DFT results

TlCrOsO6 (P312), (11-20) surface, 10.2 Å film by HISS → net magnetic moment μ 0.22 μ_B/atom
Cs2NaTiBr6 (#225), (1 1 0) surface plane, 15.4 Å film by HSE06 → net magnetic moment μ 0.10 μ_B/atom
CoAuAgSn2 (#156) by vdW-DF2 → net magnetic moment μ 0.02 μ_B/atom
cobalt (Co) (#191), (0001) surface plane, 11.2 Å film by LDA → net magnetic moment μ 1.59 μ_B/atom
Fe5Zn (#65), (0 1 0) surface plane, 5.9 Å film by PBEsol → net magnetic moment μ 2.07 μ_B/atom
Mn2IrN (#187), (11-20) surface plane, 4.0 Å film by r2SCAN (remark: doubtful: the cells may be in different spin or electronic states, so their differences needn't come from the stated change) → net magnetic moment μ 1.85 μ_B/atom
CrIr2Rh (#119), (1 0 0) surface plane, 7.5 Å film by LDA → net magnetic moment μ 0.43 μ_B/atom
MgCoO3 (#148), (0001) surface plane, 4.5 Å film by HSE03 → net magnetic moment μ 0.20 μ_B/atom